DFT results

* MgO (space group Fm-3m), interstitial B, with the pure elements as reservoirs: rev-vdW-DF2 with HSE06 band edges (remark: a lower state may be missing; an unsure finite-size correction; not checked against measurements) formation energy with Fermi level in mid gap 4.37 eV, most stable charge with Fermi level in mid gap 3 e